DFT results

Crystal  Space group  Case  Method  Result  measured
Ag2FeSnS4  I-4, tetragonal  -  r²SCAN  ΔHf -0.4 eV atom⁻¹  Ag2FeSnS4 (phase not stated): formation enthalpy = -330.18 kJ/mol, or -0.42776 eV/atom (298 K, EMF)
Zr3Nb2Ge3  P6_3/mcm, hexagonal  -  r²SCAN  theoretical density 7.56 g/cc; formation energy ΔEcp relative to the most competing phases 19 meV atom⁻¹; cohesive energy of the solid 6.00 eV atom⁻¹; D(EF) 0.56 per eV per atom  -
Au2TeSe2  C2/m  (101) surface  r2SCAN+rVV10  WF 5.2 eV  -
Ca3PdSi3  Cmcm, orthorhombic  -  isotropic Eliashberg theory in r2SCAN  Tc (iso. Eliashberg, r2SCAN, incl. any SOC correction) 0.6 K  -